Compound; Space group; Case; Functional; Remark; Specific surface energy [J/m^2]
Hg2SSe; I-42d; (110) surface, 6.4 Å film; Stillinger-Weber (force field); -; 0.59
tetragonal TaB2 (tantalum diboride); I41/amd, tetragonal; (100) face, 6.4-Å-thick slab; DFT-r2SCAN; -; 2.50
RaAs2O6; P-31m; (10-11) surface, 10.4 Å film; DFT-PBEsol; doubtful: the cell isn't fully relaxed; 0.56
scheelite scandium vanadate (101) surface; -; 13.2-Å-thick slab; MACE-MPA-0 (machine-learned potential); -; 0.60
V2Rh3; Immm; (001) surface, 6.9 Å film; r2SCAN+SOC; -; 2.31
tetragonal YNbSn (100) surface; P4/nmm, tetragonal; 4.2-Å-thick slab; DFT-HSE06; doubtful: it includes the strain energy of another functional's geometry; 1.57
distorted perovskite strontium hafnium sulfide (100) surface; -; 14.1-Å-thick slab; r2SCAN+D3(BJ)+SOC; -; 0.82
hexagonal Ti4ZnGeC2 (11-20) surface; P-6m2, hexagonal; 4.6-Å-thick slab; DFT (LDA); doubtful: it includes the strain energy of another functional's geometry; 2.57